Within vdW-DF2, MgCp2 adsorbed on bare Co(0001) (coverage 1.19 per nm², intact) (remark: partly dissociated, with a bond stretched by over 18%; at best metastable, as a reacted form is lower in r2SCAN+rVV10) is found to have a shortest bond from adsorbate Mg to surface Co of 2.72 Å.